DFT results

[RPBE//rev-vdW-DF2] CH₂NH(ads) → CHNH(ads) + H(ads) on the Ru(0001) surface: activation barrier relative to the adsorbed reactant = 0.19 eV, transition-state energy referenced to the vapor-phase reactant = -0.86 eV
[r²SCAN+rVV10] short-circuited W(110)/Hf₀.₅Zr₀.₅O₂(001)/W(110) capacitor with a polar Pca2_1 film, 8 cation planes thick, ordered alloy, bcc W strained to fit the film, abrupt single-domain model, polarization counted from cubic fluorite, planes counted from the interface that the polarization points away from (remark: not checked against measurements): local cation–anion polar displacement normal to the interface at cation plane 2 = 0.29 angstrom, local cation–anion polar displacement normal to the interface at cation plane 3 = 0.31 angstrom, local cation–anion polar displacement normal to the interface at cation plane 4 = 0.31 angstrom, local cation–anion polar displacement normal to the interface at cation plane 5 = 0.31 angstrom, local cation–anion polar displacement normal to the interface at cation plane 6 = 0.32 angstrom, local cation–anion polar displacement normal to the interface at cation plane 7 = 0.32 angstrom
[B2GP-PLYP-D3(BJ)//ωB97X-D3(BJ)] unimolecular decomposition of ZnF₂(g) to ZnF(g) and F(g) (remark: not checked against measurements): bond strength (BDE, 0 K) = 5.08 eV
[ωB97M-V//r²SCAN+rVV10] Ta(NMe2)5 adsorbed on hydroxylated monoclinic HfO2(-111), with 2.3 terminal OH and 2.3 bridging OH per nm², not dissociated, surface concentration 0.76E14 cm-2 (remark: not checked against measurements; at best metastable, as a reacted form is lower in r2SCAN+rVV10): ΔE_ads (negative means binding) = -1.62 eV
[RPBE at r²SCAN's lattice] quartz (O₂Si) (space group P3₂21), Sn-for-Si substitution neighboring the O self-interstitial, charge state +2, C1 symmetry: d(O–O) at the defect = 1.247 angstrom
[PBEsol on HSE06 geometries] baddeleyite (O₂Zr), interstitial C atom, charge -1, spin 1/2, about C1 symmetry, nucleus: Zr with 7 O at 2.05 to 2.34 Å and 1 C at 2.47 Å, 2.47 Å from the atom with the most spin (remark: this charge is never the stable one): quadrupole interaction constant eQV_zz/h for zirconium-91 = -26.2 MHz, Voronoi spin population of the atom = 0.109 electrons
[ωB97M-V/C-PCM//B3LYP-D4] the aqueous cleavage of the Si-H bond of Si(GeH3)F2-H (a cluster model of SiGe) by F⁻, 3 further explicit waters, etchant at 1 mol/L, associative path (remark: this method missed its lab check): relative Gibbs energy of the pre-reactive complex (25 °C, separated reactants as zero) = 29.4 kJ/mol, free energy of intermediate 1 (adduct) at 25 °C with respect to the separated reactants = -18.9 kJ/mol, Gibbs energy of the second transition state relative to the separated reactants (Si-O forms and Si-F breaks, 25 °C) = 46.8 kJ/mol, second-intermediate free energy referenced to the free reactants (adduct, 25 °C) = 11.5 kJ/mol, ΔG(TS3, Si–F formation) vs. separated reactants at 25 °C = 51.1 kJ/mol, ΔG(INT3, adduct) vs. separated reactants at 25 °C = 2.5 kJ/mol
[PBE0-D3(BJ)//ωB97X-D3(BJ)] dissociative (e,2e) ionization of gas-phase As(CF₃) to CF₃⁺ and neutral As (remark: not checked against measurements): thermochemical threshold at 0 K = 11.38 eV
[LAK on r²SCAN geometries] amorphous In-Ga oxide (In:Ga = 2:1), Ga atom (bonded to 5 O; to 4 O without the defect; 2.37 Å from the defect) at interstitial H (charge +1; as a hydroxyl; nearest metals Ga at 2.4 Å, In at 2.4 Å, Ga at 2.6 Å, Ga at 2.6 Å and In at 2.8 Å) (remark: such values missed their lab check; a learned potential made the glass; includes a lasting rearrangement of the glass): ⁷¹Ga quadrupolar coupling constant C_Q = -27.4 MHz
[harmonic transition-state theory on RPBE//rev-vdW-DF2] CCO(ads) → C2(ads) + O(ads) on the Ir(211) surface: decadic logarithm of the forward rate coefficient in s⁻¹ at 200 °C = -6.3, decadic logarithm of the forward rate coefficient in s⁻¹ at 300 °C = -3.0, decadic logarithm of the forward rate coefficient in s⁻¹ at 400 °C = -0.6, log10 of the reverse reaction rate per site in s⁻¹ at unit coverages and 300 °C = -4.5
[HSE06 on r²SCAN+rVV10 geometries] Y substituting for Zr paired with an O vacancy at the 180° domain wall on (100) in polar orthorhombic (Pca2₁) ZrO₂, wall without tetragonal-mode reversal or polar-layer shift, moving with O kept inside its metal tetrahedron, one q = +1 complex per 51 Å² of wall, located at (0, 0, 0) and (0.25, -0.25, 0.25) in the non-polar parent cell, 3-fold O site (remark: not checked against measurements; depends on the cell's width): energy barrier for moving the defect-free domain wall over the same wall area = 0.210 eV
[DFT-PBEsol] coincidence interface of Al-terminated θ-CuAl2(001) with O-terminated α-quartz SiO2(0001), periodic interface cell with 3:5 surface cells, 15° between the lattices, SiO₂ strain 3.5% × -0.4% (remark: the same calculation in r2SCAN missed its lab check; an idealized interface; the partner is strained, as a thick film wouldn't be; a lower structure may exist; the partner has distorted; the bare oxygen-rich face may have a lower form): work of adhesion, W_ad = 5.45 J m⁻², W_sep, each face keeping its interfacial atoms = 5.44 J m⁻²
[DFT-PBEsol] Pca2₁ ZrO₂ with 18.8% Ti on the cation sites, zero stress, single Zr₂₆Ti₆O₆₄ SQS, single domain, axis 1 ∥ long axis, axis 3 ∥ P (fluorite reference) (remark: not checked against measurements; uncertain, as one strain is very soft): d31 = -21.6 pm/V, d32 = -5.1 pm/V, d15 = -16.1 pm/V, d24 = 9.3 pm/V
[PBEsol on rescaled r²SCAN geometries (VASP)] GaP (space group F-43m), Bi on P's site at the intrinsic stacking fault on (111), charge 0 (remark: not checked against measurements): segregation energy at the site closest to the fault plane (negative = bound) = -0.048 eV
[DFT-HSE06] wurtzite AlN, interstitial C atom, ground-state configuration in each charge state (remark: not checked against measurements): relaxation volume in charge state +1 with the Fermi level at the valence band maximum = 13.3 Å^3, relaxation volume for q = +1, E_F at the CBM = 20.2 Å^3, linear strain dependence of the formation energy under in-plane biaxial tension on (001), defect charge +1, Fermi level pinned at the valence band edge = -151 meV/%, rate of change of the formation energy with uniaxial-stress tensile strain along [100], q = +1, Fermi energy at the valence band edge, lowest value over orientations = -67 meV/%, upper limit over orientations of the formation energy vs. tensile strain slope, uniaxial stress along [100], charge +1, Fermi energy at the valence band edge = -26 meV/%
[vdW-DF2] BMe3 adsorbed on TiN(111), with a full layer of NH in the places of the next N, not dissociated, surface concentration 1.08E14 cm-2 (remark: not checked against measurements; an idealized termination): ΔE_ads (negative means binding) = -0.40 eV
[r²SCAN+rVV10] (111)-oriented bixbyite-phase In₂O₃ with HBr adsorbed on its previously bare surface at an areal density of 6.8 nm⁻², removal of one surface atom as InBr3(g), A = 1.78 nm² per surface cell (remark: not checked against measurements; a rebuilt layer, which a real surface needn't reach; an upper bound): removal energy at the easiest site found, with any ligands taken from the surface = 2.04 eV
[rev-vdW-DF2//r²SCAN+rVV10] initially clean GaAs(110) after adsorption of 4.4 Cl atoms per nm², removal of one surface atom as GaCl(g), A = 1.35 nm² per surface cell (remark: not checked against measurements; a rebuilt layer, which a real surface needn't reach; an upper bound): removal energy at the easiest site found, with any ligands taken from the surface = 2.54 eV
[DFT-r2SCAN] wurtzite-structure GaN containing 16.7 at.% calcium and 16.7 at.% germanium relative to total cations, 0 GPa, Ga₃₂Ca₈Ge₈N₄₈ quasirandom supercell, single configuration (remark: not checked against measurements): static relative permittivity ε_r normal to c at constant strain = 10.79, ε_∥(0) for E ∥ c at fixed strain = 11.82
[RPBE] F interstitial at the coincidence-site-lattice interface between NiAl(110) and Ta-terminated TaN(0001) with the WC structure, solute coverage 1 atom per 1.51 nm², 13:20 coincidence cell, 16.1° rotation, TaN strained 1.5% and -0.6% (remark: the same calculation in r2SCAN missed its lab check; an idealized interface, with no sites tried inside the TaN; the conductor would break within itself first): change in ideal work of separation per segregant atom, Rice-Wang thermodynamic model, segregant on the NiAl fracture surface (negative if embrittling) = -2.43 eV
[HSE06 ΔSCF] SiO2 on Si(001), O atom (bonded to 1 P at 1.61 Å and 1 Si at 1.62 Å with an angle of 143°; bonded to the added P; 4.2 Å into the amorphous SiO2 from the interface) at a Si dangling bond (backed by three O) with P in place of the Si (charge 0; 3.1 Å into the amorphous SiO2 from the interface) in a stack (remark: atoms' shifts narrowly missed their lab check; one small model of the interface): defect-induced shift in the O 1s binding energy of the same atom = 0.07 eV
[PW6B95-D3(BJ)//ωB97X-D3(BJ)] the gas-phase protolysis WH2Cp2 + N2H4 → WH(NH2NH)Cp2 + H2 (remark: the same calculation in ωB97M-V missed its lab check on activation energies): singlet TS enthalpy relative to isolated reactants (T = 298 K) = 248.5 kJ/mol
[DFT (LDA)] a bilayer of α-In2Se3 (fourfold side up) on α-In2Se3 (fourfold side down) sliding from AbBcA BcAaB to AbBcA CaBbC stacking, sites lettered from the bottom, anions in capitals (remark: not checked against measurements; a change to the β form may be easier than sliding): sliding barrier (out of AbBcA BcAaB stacking) = 38.19 meV per unit cell, sliding barrier per area (out of AbBcA BcAaB stacking) = 2.782 meV/Å², sliding barrier (out of AbBcA CaBbC stacking) = 15.53 meV per unit cell
[PBEsol (partly with r²SCAN force constants) + T-matrix] 3C-CSi, interstitial As atom, in the q = +5 charge state (remark: not checked against measurements; the defect's scattering is probably a little low; a weak resonance can come from the cell's size): phonon frequency at the scattering resonance = 4.9 THz